{"compound": "Zn2GeTe4", "space_group": "I-42m", "system": "at 300 K", "method": "r2SCAN+rVV10", "a-axis lattice thermal conductivity of a single 100 nm grain [W/(m K)]": 2.1, "lattice contribution to the thermal conductivity along b within one grain of size 100 nm [W/(m K)]": 2.1, "c-axis lattice thermal conductivity of a single 100 nm grain [W/(m K)]": 3.1}
{"compound": "ordered Sr0.5Ca0.5O", "space_group": "P4/mmm", "system": "at a temperature of 300 K", "method": "r²SCAN", "a-axis lattice thermal conductivity of a single 100 nm grain [W/(m K)]": 4.6, "lattice contribution to the thermal conductivity along b within one grain of size 100 nm [W/(m K)]": 4.6, "c-axis lattice thermal conductivity of a single 100 nm grain [W/(m K)]": 3.8}
{"compound": "Sr2BiInO6", "space_group": "P21/c", "system": "at a temperature of 300 K", "method": "r²SCAN", "a-axis lattice thermal conductivity of a single 100 nm grain [W/(m K)]": 2.5, "lattice contribution to the thermal conductivity along b within one grain of size 100 nm [W/(m K)]": 2.4, "c-axis lattice thermal conductivity of a single 100 nm grain [W/(m K)]": 2.6}
{"compound": "Sc2OSe2", "space_group": "C2/m", "system": "at a temperature of 600 K", "method": "r²SCAN", "a-axis lattice thermal conductivity of a single 100 nm grain [W/(m K)]": 2.0, "lattice contribution to the thermal conductivity along b within one grain of size 100 nm [W/(m K)]": 4.1, "c-axis lattice thermal conductivity of a single 100 nm grain [W/(m K)]": 1.4}
{"compound": "Sr2Fe3O3Se2", "space_group": "Pbam", "system": "at a temperature of 300 K", "method": "r²SCAN", "a-axis lattice thermal conductivity of a single 100 nm grain [W/(m K)]": 1.6, "lattice contribution to the thermal conductivity along b within one grain of size 100 nm [W/(m K)]": 1.1, "c-axis lattice thermal conductivity of a single 100 nm grain [W/(m K)]": 3.2}
{"compound": "σ-nickel pyrophosphate", "system": "at a temperature of 300 K", "method": "r2SCAN+U", "a-axis lattice thermal conductivity of a single 100 nm grain [W/(m K)]": 2.9, "lattice contribution to the thermal conductivity along b within one grain of size 100 nm [W/(m K)]": 2.4, "c-axis lattice thermal conductivity of a single 100 nm grain [W/(m K)]": 2.7}
{"compound": "Gd2Zr2O7", "space_group": "C2/m", "system": "at 300 K", "method": "r²SCAN", "a-axis lattice thermal conductivity of a single 100 nm grain [W/(m K)]": 3.9, "lattice contribution to the thermal conductivity along b within one grain of size 100 nm [W/(m K)]": 3.2, "c-axis lattice thermal conductivity of a single 100 nm grain [W/(m K)]": 3.2}
{"compound": "BiOF", "space_group": "Pnma", "system": "at 300 K", "method": "r2SCAN+rVV10", "a-axis lattice thermal conductivity of a single 100 nm grain [W/(m K)]": 1.4, "lattice contribution to the thermal conductivity along b within one grain of size 100 nm [W/(m K)]": 2.6, "c-axis lattice thermal conductivity of a single 100 nm grain [W/(m K)]": 1.2}
{"compound": "Na4BeAlSi4O12Cl", "space_group": "I-4", "system": "at a temperature of 300 K", "method": "r²SCAN", "a-axis lattice thermal conductivity of a single 100 nm grain [W/(m K)]": 2.4, "lattice contribution to the thermal conductivity along b within one grain of size 100 nm [W/(m K)]": 2.4, "c-axis lattice thermal conductivity of a single 100 nm grain [W/(m K)]": 2.2}
{"compound": "CuAl3Se5", "space_group": "P1", "system": "at a temperature of 600 K", "method": "r²SCAN", "a-axis lattice thermal conductivity of a single 100 nm grain [W/(m K)]": 1.5, "lattice contribution to the thermal conductivity along b within one grain of size 100 nm [W/(m K)]": 1.6, "c-axis lattice thermal conductivity of a single 100 nm grain [W/(m K)]": 1.4}
{"compound": "Ca2PbO4 (calcium plumbate)", "space_group": "Pbam", "system": "at a temperature of 600 K", "method": "r²SCAN", "a-axis lattice thermal conductivity of a single 100 nm grain [W/(m K)]": 2.3, "lattice contribution to the thermal conductivity along b within one grain of size 100 nm [W/(m K)]": 2.4, "c-axis lattice thermal conductivity of a single 100 nm grain [W/(m K)]": 4.3}
{"compound": "K6Na3AlSb4", "space_group": "P63/mmc", "system": "at a temperature of 300 K", "method": "r2SCAN+rVV10", "a-axis lattice thermal conductivity of a single 100 nm grain [W/(m K)]": 0.61, "lattice contribution to the thermal conductivity along b within one grain of size 100 nm [W/(m K)]": 0.61, "c-axis lattice thermal conductivity of a single 100 nm grain [W/(m K)]": 0.65}
{"compound": "La4CuO7", "space_group": "C2/m", "system": "at a temperature of 600 K", "method": "r²SCAN", "a-axis lattice thermal conductivity of a single 100 nm grain [W/(m K)]": 2.0, "lattice contribution to the thermal conductivity along b within one grain of size 100 nm [W/(m K)]": 2.0, "c-axis lattice thermal conductivity of a single 100 nm grain [W/(m K)]": 1.7}
{"compound": "Fe3OF5", "space_group": "C2/m", "system": "at a temperature of 300 K", "method": "r2SCAN+U", "a-axis lattice thermal conductivity of a single 100 nm grain [W/(m K)]": 5.4, "lattice contribution to the thermal conductivity along b within one grain of size 100 nm [W/(m K)]": 4.5, "c-axis lattice thermal conductivity of a single 100 nm grain [W/(m K)]": 5.1}
{"compound": "Cs4Mn3Cl10", "space_group": "I4/mmm", "system": "at a temperature of 300 K", "method": "r2SCAN+U+rVV10", "a-axis lattice thermal conductivity of a single 100 nm grain [W/(m K)]": 1.1, "lattice contribution to the thermal conductivity along b within one grain of size 100 nm [W/(m K)]": 1.1, "c-axis lattice thermal conductivity of a single 100 nm grain [W/(m K)]": 0.42}
{"compound": "α-iron tetraphosphide", "system": "at a temperature of 300 K", "method": "r²SCAN", "a-axis lattice thermal conductivity of a single 100 nm grain [W/(m K)]": 18, "lattice contribution to the thermal conductivity along b within one grain of size 100 nm [W/(m K)]": 14, "c-axis lattice thermal conductivity of a single 100 nm grain [W/(m K)]": 19}
{"compound": "KTbGeS4", "space_group": "P21", "system": "at a temperature of 600 K", "method": "r2SCAN+rVV10", "a-axis lattice thermal conductivity of a single 100 nm grain [W/(m K)]": 0.75, "lattice contribution to the thermal conductivity along b within one grain of size 100 nm [W/(m K)]": 0.65, "c-axis lattice thermal conductivity of a single 100 nm grain [W/(m K)]": 0.37}
{"compound": "Ca3GaN3", "space_group": "Cmcm", "system": "at a temperature of 300 K", "method": "r²SCAN", "a-axis lattice thermal conductivity of a single 100 nm grain [W/(m K)]": 3.6, "lattice contribution to the thermal conductivity along b within one grain of size 100 nm [W/(m K)]": 3.5, "c-axis lattice thermal conductivity of a single 100 nm grain [W/(m K)]": 4.2}
{"compound": "TlYSe2", "space_group": "R-3m", "system": "at a temperature of 300 K", "method": "r2SCAN+rVV10", "a-axis lattice thermal conductivity of a single 100 nm grain [W/(m K)]": 1.5, "lattice contribution to the thermal conductivity along b within one grain of size 100 nm [W/(m K)]": 1.5, "c-axis lattice thermal conductivity of a single 100 nm grain [W/(m K)]": 0.73}
{"compound": "Mg2MnCr3S8", "space_group": "R-3m", "system": "at a temperature of 600 K", "method": "r²SCAN", "remark": "metallic, and in good metals electrons carry most of the heat; the lattice part leaves out scattering by electrons, so may be too high", "a-axis lattice thermal conductivity of a single 100 nm grain [W/(m K)]": 3.1, "lattice contribution to the thermal conductivity along b within one grain of size 100 nm [W/(m K)]": 3.1, "c-axis lattice thermal conductivity of a single 100 nm grain [W/(m K)]": 2.3}
{"compound": "inverse perovskite Ba3SiO", "system": "at a temperature of 300 K", "method": "r2SCAN+rVV10", "a-axis lattice thermal conductivity of a single 100 nm grain [W/(m K)]": 1.2, "lattice contribution to the thermal conductivity along b within one grain of size 100 nm [W/(m K)]": 1.2, "c-axis lattice thermal conductivity of a single 100 nm grain [W/(m K)]": 1.2}
{"compound": "SrTb2O4", "space_group": "Pnma", "system": "at a temperature of 300 K", "method": "r²SCAN", "a-axis lattice thermal conductivity of a single 100 nm grain [W/(m K)]": 1.9, "lattice contribution to the thermal conductivity along b within one grain of size 100 nm [W/(m K)]": 5.1, "c-axis lattice thermal conductivity of a single 100 nm grain [W/(m K)]": 1.9}
{"compound": "ZnInAlTe2Se2", "space_group": "P1", "system": "at a temperature of 300 K", "method": "r2SCAN+rVV10", "a-axis lattice thermal conductivity of a single 100 nm grain [W/(m K)]": 2.7, "lattice contribution to the thermal conductivity along b within one grain of size 100 nm [W/(m K)]": 3.0, "c-axis lattice thermal conductivity of a single 100 nm grain [W/(m K)]": 2.8}
{"compound": "Sm3NiGaS7", "space_group": "P63", "system": "at a temperature of 300 K", "method": "r²SCAN", "a-axis lattice thermal conductivity of a single 100 nm grain [W/(m K)]": 0.98, "lattice contribution to the thermal conductivity along b within one grain of size 100 nm [W/(m K)]": 0.98, "c-axis lattice thermal conductivity of a single 100 nm grain [W/(m K)]": 1.7}
{"compound": "SrAl2Te4", "space_group": "P4/nbm", "system": "at a temperature of 600 K", "method": "r2SCAN+rVV10", "a-axis lattice thermal conductivity of a single 100 nm grain [W/(m K)]": 0.61, "lattice contribution to the thermal conductivity along b within one grain of size 100 nm [W/(m K)]": 0.61, "c-axis lattice thermal conductivity of a single 100 nm grain [W/(m K)]": 1.3}
{"compound": "gamma-copper pyrovanadate", "system": "at a temperature of 600 K", "method": "r²SCAN", "a-axis lattice thermal conductivity of a single 100 nm grain [W/(m K)]": 1.9, "lattice contribution to the thermal conductivity along b within one grain of size 100 nm [W/(m K)]": 1.4, "c-axis lattice thermal conductivity of a single 100 nm grain [W/(m K)]": 1.6}
{"compound": "Mg2TiSiN4", "space_group": "Pmn21", "system": "at a temperature of 600 K", "method": "r²SCAN", "a-axis lattice thermal conductivity of a single 100 nm grain [W/(m K)]": 15, "lattice contribution to the thermal conductivity along b within one grain of size 100 nm [W/(m K)]": 11, "c-axis lattice thermal conductivity of a single 100 nm grain [W/(m K)]": 15}
{"compound": "hexagonal barium aluminate", "space_group": "P63", "system": "at a temperature of 300 K", "method": "r²SCAN", "a-axis lattice thermal conductivity of a single 100 nm grain [W/(m K)]": 0.98, "lattice contribution to the thermal conductivity along b within one grain of size 100 nm [W/(m K)]": 0.98, "c-axis lattice thermal conductivity of a single 100 nm grain [W/(m K)]": 2.2}
{"compound": "double perovskite Sr2TmRuO6", "system": "at a temperature of 300 K", "method": "r²SCAN", "a-axis lattice thermal conductivity of a single 100 nm grain [W/(m K)]": 2.5, "lattice contribution to the thermal conductivity along b within one grain of size 100 nm [W/(m K)]": 2.6, "c-axis lattice thermal conductivity of a single 100 nm grain [W/(m K)]": 2.6}
{"compound": "V2OF4", "space_group": "C2/c", "system": "at 600 K", "method": "r2SCAN+U", "a-axis lattice thermal conductivity of a single 100 nm grain [W/(m K)]": 3.3, "lattice contribution to the thermal conductivity along b within one grain of size 100 nm [W/(m K)]": 3.2, "c-axis lattice thermal conductivity of a single 100 nm grain [W/(m K)]": 4.3}
{"compound": "MgZnSn2As4", "space_group": "I-4", "system": "at 600 K", "method": "r2SCAN+rVV10", "a-axis lattice thermal conductivity of a single 100 nm grain [W/(m K)]": 2.9, "lattice contribution to the thermal conductivity along b within one grain of size 100 nm [W/(m K)]": 2.9, "c-axis lattice thermal conductivity of a single 100 nm grain [W/(m K)]": 2.9}
{"compound": "TaS4", "space_group": "C2/c", "system": "at 600 K", "method": "r2SCAN+rVV10", "a-axis lattice thermal conductivity of a single 100 nm grain [W/(m K)]": 4.7, "lattice contribution to the thermal conductivity along b within one grain of size 100 nm [W/(m K)]": 0.48, "c-axis lattice thermal conductivity of a single 100 nm grain [W/(m K)]": 0.56}